Simulation summary

The band of the bend of OH bonded to Si (mixed with the Si-O stretch of OH bonded to Si; motion of the slab's own bonds; the 3rd highest in wavenumber of 3 such; one mode per cell) at the reacting site before the step (O)2Hf(NEtMe)2* + H2O → (O)2Hf(NEtMe)(OH)* + HNEtMe (earlier: Hf(NEtMe)4 binds at O-H and loses NEtMe as HNEtMe, then the grafted group loses NEtMe as HNEtMe to another O-H) on a-SiO2 (4.1 OH/nm²) (1.5 nm² cell) was studied in rev-vdW-DF2 (remark: not checked against measurements; one small patch, and a learned potential made the glass; less sure, as it couples to atoms that were held), where its integrated IR absorption intensity per cell, polarised along the surface normal equals 5.4 km/mol.
Within HSE06-D3(BJ), the band of the Al-O stretch of OH bonded to two Al (one mode per cell) at the reacting site after the step O-H* + SiMe3Cl → O-SiMe3* + HCl on hydroxylated α-Al2O3(0001), with 15.3 bridging OH per nm² (1.4 nm² cell) (remark: not checked against measurements; the product may have lower forms; less sure, as it couples to atoms that were held) is found to have an integrated IR absorption intensity per cell, polarised along the surface normal of 4.1 km/mol.
The band of the symmetric Hf-O stretch of O bonded to Hf and Zr (mixed with the Zr-O stretch of O bonded to Hf and Zr; antisymmetric Zr-O stretch of O bonded to Hf and three Zr; one mode per cell) at the reacting site after the step O-H* + O-HfCl3* → (O)2HfCl2* + HCl (earlier: HfCl4 binds at O-H and loses Cl as HCl) on hydroxylated m-ZrO2(-111) surface at a bridging OH coverage of 4.5 nm⁻² (1.3 nm² cell) was studied in rev-vdW-DF2 (remark: not checked against measurements; the product may have lower forms), where its integrated IR absorption intensity per cell, polarised along the surface normal equals 2.2 km/mol.
The band of the bend of IrH bonded to 9 Ir (the higher in wavenumber of 2 such; one mode per cell) at the reacting site before the step Br* + H* → HBr (earlier: HBr dissociates at a bond to H) on bare Ir(111) (1.0 nm² cell) was studied in r2SCAN+rVV10 (remark: not checked against measurements), where its integrated IR absorption intensity per cell, polarised along the surface normal equals 0.2 km/mol.
Within r2SCAN+rVV10, the band of the rock of CH3 bonded to Si (the highest in wavenumber of 3 such; 3 modes per cell) at the reacting site after the step N-H* + SiMe3(NMe2) → N-SiMe3* + HNMe2 on NH2/H-terminated GaN(10-10) (one NH2 on each surface Ga, one H on each surface N) (1.0 nm² cell) (remark: not checked against measurements; the product may have lower forms) is found to have an integrated IR absorption intensity per cell, polarised along the surface normal of 17 km/mol.
Within r2SCAN+rVV10, the band of the antisymmetric deformation of CH3 bonded to Si (mixed with the antisymmetric deformation of CH3 bonded to Ga; 2 modes per cell) at the reacting site after the step Ga(CH3)3(g) → Ga(CH3)2* + CH3* (at two bonded surface atoms (bare Si and bare Si)) on otherwise H-covered Si(110) (1.3 nm² cell) (remark: not checked against measurements; the product may have lower forms) is found to have an integrated IR absorption intensity per cell, polarised along the surface normal of 2.0 km/mol.
The band of the bend of OH bonded to two Hf (the 2nd highest in wavenumber of 3 such; 4 modes per cell) on hydroxylated m-HfO2(001) surface at a bridging OH coverage of 7.6 nm⁻² (1.1 nm² cell) was studied in DFT (PBEsol) (remark: not checked against measurements), where its integrated IR absorption intensity per cell, polarised along the surface normal equals 130 km/mol.
The band of the O-H stretch of OH bonded to three Mo (one mode per cell) at the reacting site before the step OH* → O* + H* (earlier: OH is adsorbed alone) on bare molybdenum (110) substrate (1.1 nm² cell) was studied in r2SCAN+rVV10 (remark: not checked against measurements), where its integrated IR absorption intensity per cell, polarised along the surface normal equals 46 km/mol.